First-principles data

At the DFT-r2SCAN level, the H_{O} defect in wurtzite beryllium oxide (P6_3mc) (1 in 36) shows a lattice constant a of 2.686 Å, a lattice constant c of 4.402 Å, a mean distance from the doped site to its 4 nearest neighbours of 1.770 Å and a change in volume per atom of 0.436 %. According to DFT-r2SCAN, the Mo_{W} defect (site 4 of 5) in V2W5C2N5 (P3m1) (20% Mo) has a lattice constant a of 2.849 Å, a lattice constant c of 19.52 Å, a mean distance from the doped site to its 6 nearest neighbours of 2.165 Å and a change in volume per atom of -0.185 %. At the DFT-HSE06 level, the P_{O} defect (site 2 of 5) in B-type lutetia (1 in 18) shows a lattice constant a of 14.50 Å, a lattice constant b of 3.409 Å, a lattice constant c of 8.489 Å and a change in volume per atom of 5.243 %. According to DFT-r2SCAN, the Mn_{V} defect (site 2 of 3) in V5Cr (Cmmm) (5% Mn) has a lattice constant a of 4.084 Å, a lattice constant b of 12.74 Å, a lattice constant c of 2.941 Å, a mean distance from the doped site to its 14 nearest neighbours of 2.702 Å and a change in volume per atom of -1.160 %. At the DFT-r2SCAN level, InGa7Sb8 (Pmm2) shows a lattice constant a of 4.376 Å, a lattice constant b of 8.759 Å and a lattice constant c of 12.35 Å. At the DFT-PBEsol level, Mn substituting for Ir in CeIrIn5 (P4/mmm) (1 in 4) shows a lattice constant a of 4.651 Å, a lattice constant c of 7.411 Å, a mean distance from the doped site to its 8 nearest neighbours of 2.737 Å and a change in volume per atom of 0.170 %. At the DFT-r2SCAN level, ScPtZn (P-62m) shows a lattice constant a of 7.019 Å, a lattice constant c of 3.643 Å, a density of 9.790 g/cm³, a mean distance to the nearest neighbour of 2.669 Å and a mean distance from Sc to its 11 nearest neighbours of 2.940 Å. At the DFT-r2SCAN level, Hf4VC5 (I4/mmm) shows a lattice constant a of 3.234 Å, a lattice constant c of 22.65 Å, a density of 11.56 g/cm³, a mean distance to the nearest neighbour of 2.206 Å and a shortest distance between two atoms of 2.130 Å. According to DFT-r2SCAN, W2MoGe2Si4 (I4mm) has a lattice constant a of 3.246 Å and a lattice constant c of 23.81 Å. At the DFT-r2SCAN level, the Tl_{In} defect (site 2 of 2) in ordered Y3In0.75Al0.25 (P4/mmm) (1 in 6) shows a lattice constant a of 4.841 Å, a lattice constant c of 19.39 Å, a mean distance from the doped site to its 12 nearest neighbours of 3.446 Å and a change in volume per atom of -0.015 %. According to DFT-r2SCAN, Cd2Zn2SSe3 (R3m) has a lattice constant a of 4.102 Å and a lattice constant c of 40.90 Å. At the DFT-r2SCAN level, the Ta_{Nb} defect in Hf3NbN4 (R-3m) (1 in 4) shows a lattice constant a of 3.183 Å, a lattice constant c of 31.13 Å, a mean distance from the doped site to its 6 nearest neighbours of 2.192 Å and a change in volume per atom of -0.096 %.